* [As(HPO$_4$)(OH)$_4$]⁻(aq), trigonal bipyramidal, singlet, ligand bound by 1 phosphoryl O, protonated at phosphoryl O; ligand, in any protonation state: phosphate: B3LYP-D4/C-PCM with no outer waters bond length from As to the ligand's phosphoryl O 1.883 Å, shortest bond length from As to hydroxide 1.740 Å, longest bond length from As to hydroxide 1.811 Å
* [As(H$_2$PO$_4$)(OH)$_2$](aq), trigonal pyramidal, singlet, ligand bound by 1 phosphoryl O, protonated at phosphoryl O ×2; ligand, in any protonation state: phosphate: B3LYP-D4/C-PCM with no outer waters bond length from As to the ligand's phosphoryl O 1.892 Å, bond length from As to hydroxide 1.813 Å